At the r2SCAN+SOC level, BaCa2O5Pd (#71) (remark: The undoped crystal's own electrons and holes change the coefficient by 10 μV/K or more up to 10²⁰ per cm³ at 300 K, up to 10²¹ at 600 K and up to 10²¹ at 900 K, and the second set's often at heavier doping and lower temperature too. Those values, of which some even have their sign reversed, hang on the overlap, and on giving electrons and holes the same relaxation time. r2SCAN can close a real gap. HSE06 gives these bands a gap of 1.29 eV) shows an undoped electrical conductivity over relaxation time at room temperature of 5.0 ×10¹⁸ per Ω m s, an undoped electrical conductivity over relaxation time at 600 K of 14 ×10¹⁸ per Ω m s and an undoped electrical conductivity over relaxation time at 900 K of 25 ×10¹⁸ per Ω m s.

At the r2SCAN+rVV10 level, Y4Te3S4 (C2/m) shows a NN Y–S separation of 2.68 Å, a d_NN(Te–Te) of 2.81 Å and a NN Y–Te separation of 3.09 Å.

According to HSE06, CdCN3H6Br3 (guanidinium tribromocadmate) (#15) has an electronic dielectric constant of 3.02, a refractive index (RI) of 1.74, a refractive index anisotropy (Δn) of 0.126, an electronic zero-frequency reflectivity R(0) of 0.073 and an electronic polarizability α_e of 20.0 Å³ per formula unit.

At the r2SCAN+U level, CrMoO6V2 (#146) (at 600 K) shows a frequency at which the normalised accumulated lattice thermal conductivity for 100 nm crystallites reaches 50% of 112 cm-1 and a frequency at which the normalised accumulated lattice thermal conductivity for 100 nm crystallites reaches 90% of 252 cm-1.

At the r2SCAN+U level, Ba3Fe2O9W (#186) (at 300 K) shows a 3rd-order/2nd-order force ratio in percent for thermal displacements with classical statistics of 16, a percentage contribution of four-phonon processes to the scattering of heat-carrying phonons of 7 and a coherence contribution to lattice thermal conductivity in percent of 19.

At the r2SCAN+U level, Ba2CoNbO6 (#139) (at 600 K) shows a phononic part of the thermal conductivity for heat flow along the crystallographic a axis of 2.3 W m-1 K-1, a lattice contribution to the b-axis thermal conductivity of 2.3 W m-1 K-1 and a κ_ph ∥ c of 3.5 W m-1 K-1.

According to HSE06+SOC, SnSr2Te3 (#71) has an intrinsic thermopower at 900 K with a scattering rate proportional to the density of states of -733 uV/K.

At the r2SCAN+rVV10 level, RbPb2Br5 (I4/mcm) shows an rms thermal displacement of Rb atoms parallel to c at 298 K of 0.153 Å, a square root of the mean-square displacement (MSD) of Rb along an axis normal to c at 298 K of 0.168 Å, an rms thermal displacement of Pb atoms parallel to c at 298 K of 0.176 Å, a square root of the mean-square displacement (MSD) of Pb along an axis normal to c at 298 K of 0.143 Å, an rms thermal displacement of Br atoms parallel to c at 298 K of 0.151 Å and a square root of the mean-square displacement (MSD) of Br along an axis normal to c at 298 K of 0.143 Å.

At the r2SCAN level, lanarkite (monobasic lead sulfate) shows an average phonon frequency of the Pb atoms of 80 cm-1, an average phonon frequency of the S atoms of 656 cm-1 and an average phonon frequency of the O atoms of 443 cm-1.

At the r2SCAN+U level, Mg6MnNiO8 (#123) (at 600 K) shows a phononic part of the thermal conductivity for heat flow along the crystallographic a axis of 13 W m-1 K-1, a lattice contribution to the b-axis thermal conductivity of 13 W m-1 K-1 and a κ_ph ∥ c of 10 W m-1 K-1.

At the r2SCAN level, InP3O9 (Cc) (at 300 K) shows a 3rd-order/2nd-order force ratio in percent for thermal displacements with classical statistics of 13, a percentage contribution of four-phonon processes to the scattering of heat-carrying phonons of 37 and a coherence contribution to lattice thermal conductivity in percent of 26.

At the r2SCAN level, Ca2CdO6Te (#14) shows a static dielectric constant ε_0 of 15.1.